1. Sr4Pt2Zn3 (C2/m): r2SCAN DOS at E_F with SOC 0.52 per eV per atom
2. Mn3Ta2Zr (P4/mmm, No. 123): r2SCAN DOS at E_F with SOC 0.60 per eV per atom, atomization energy per atom with SOC 5.09 eV per atom
3. Pt5Rh7 (C2/m, No. 12): r2SCAN DOS at E_F with SOC 1.48 per eV per atom, atomization energy per atom with SOC 5.24 eV per atom
4. TiCr2BiO8 (Cmmm, No. 65): r2SCAN+U DOS at E_F with SOC 0.20 per eV per atom
5. Pb2AgCsCl7 (I-4m2, No. 119): r2SCAN+rVV10 DOS at E_F with SOC 0.30 per eV per atom
6. ZnPt3Y4 (Imm2, No. 44): r2SCAN DOS at E_F with SOC 0.67 per eV per atom, atomization energy per atom with SOC 5.22 eV per atom
7. Rh4Mn3Hf (Im-3m, No. 229): r2SCAN DOS at E_F with SOC 0.49 per eV per atom, atomization energy per atom with SOC 5.25 eV per atom
8. Ta2Al3 (Fdd2): r2SCAN DOS at E_F with SOC 0.53 per eV per atom, atomization energy per atom with SOC 5.42 eV per atom
9. Au4Y3Ge2 (C2/m, No. 12): r2SCAN DOS at E_F with SOC 0.28 per eV per atom
10. Ir3NbTi4 (Pmmm, No. 47): r2SCAN DOS at E_F with SOC 0.59 per eV per atom, atomization energy per atom with SOC 6.29 eV per atom
11. ZrPt6Cd (P4/mmm): r2SCAN DOS at E_F with SOC 0.73 per eV per atom
12. La6Sb3P2Te (C2/m, No. 12): r2SCAN+rVV10 DOS at E_F with SOC 0.22 per eV per atom
13. Co2Ni4Pt3 (C2/m): r2SCAN DOS at E_F with SOC 0.81 per eV per atom, atomization energy per atom with SOC 4.87 eV per atom
14. Sn2TiSc3C2 (P3m1, No. 156): r2SCAN DOS at E_F with SOC 0.40 per eV per atom
15. Ga4Au2Hf3 (C2/m, No. 12): r2SCAN DOS at E_F with SOC 0.41 per eV per atom
16. Sn3Ir4ScSr2 (P-4m2, No. 115): r2SCAN DOS at E_F with SOC 0.43 per eV per atom
17. Cu4Ni15Ta (P4/mmm, No. 123): r2SCAN DOS at E_F with SOC 0.73 per eV per atom, atomization energy per atom with SOC 4.60 eV per atom
18. AuFeSb6 (C2/m, No. 12): r2SCAN+rVV10 DOS at E_F with SOC 0.38 per eV per atom
19. Pd2PtTe4 (C2/m): r2SCAN DOS at E_F with SOC 0.47 per eV per atom
20. InAuY (P63/mmc, No. 194): r2SCAN DOS at E_F with SOC 0.45 per eV per atom
21. Ga2CuHf2 (C2/m, No. 12): r2SCAN DOS at E_F with SOC 0.34 per eV per atom
22. Ga2Au3Cs (Pnma, No. 62): r2SCAN DOS at E_F with SOC 0.34 per eV per atom
23. Pt5Ge (C2/m): r2SCAN DOS at E_F with SOC 0.62 per eV per atom
24. Sn2SbTe (R-3m, No. 166): r2SCAN+rVV10 DOS at E_F with SOC 0.56 per eV per atom